When NiO [Fm-3m] is calculated with r2SCAN+U, the free path beyond which half of the heat is carried at 300 K by the Boltzmann equation in r2SCAN+U is 161.2 nm and the share of the heat-carrying phonons' scattering that is by four-phonon collisions at 300 K by the Boltzmann equation in r2SCAN+U is 9.0 %. When BaScPd2 [Pmmn] is calculated with r2SCAN+rVV10, the formation energy is -0.61 eV/atom. We ran Boltzmann equation in the hybrid HSE06 on Zn4TeSe3 [R3m, #160] (temperature: 300) and found that its mean lattice thermal conductivity at 300 K by the Boltzmann equation in HSE06 is 11.11 W/(m K), its lattice thermal conductivity in its worst direction at 300 K by the Boltzmann equation in HSE06 is 9.37 W/(m K), its ratio of the best direction's lattice thermal conductivity to the worst's at 300 K by the Boltzmann equation in HSE06 is 1.28, its mean width of the phonons, as a share of their frequency, at 300 K by the Boltzmann equation in HSE06 is 0.90 % and its share of the lattice thermal conductivity that is tunnelling between modes at 300 K by the Boltzmann equation in HSE06 is 1.00 %. We ran r2SCAN+rVV10 on Ga2GeTe [I-42d, #122] and found that its calculated band gap is 0.75 eV. We ran r2SCAN, for the best-conducting or the mean polarisation on CaMgTl [P-62m, #189] (remark: above a zero of ε1 at 1.29 eV that is too damped to count) and found that its energy of the lowest plasmon for the best-conducting or the mean polarisation is 10.58 eV. We ran r²SCAN on HgZnSeS [R3m, #160] and found that its magnetic moment is 0.00 μB/atom. When ABW-type CsAlSiO4 is calculated with r²SCAN, the lattice thermal conductivity along a at 300 K by the Boltzmann equation in r2SCAN is 0.98 W/(m K), the lattice thermal conductivity along b at 300 K by the Boltzmann equation in r2SCAN is 2.35 W/(m K), the lattice thermal conductivity along c at 300 K by the Boltzmann equation in r2SCAN is 2.45 W/(m K), the free path beyond which half of the heat is carried at 300 K by the Boltzmann equation in r2SCAN is 2.0 nm, the mean lattice thermal conductivity with one isotope of each element at 300 K by the Boltzmann equation in r2SCAN is 1.94 W/(m K) and the share of the heat-carrying phonons' scattering that is by four-phonon collisions at 300 K by the Boltzmann equation in r2SCAN is 22.6 %. When the (11-1) surface plane of Y2GeO5 [C2/c, #15] is calculated with r²SCAN, the surface energy is 1.19 J/m2.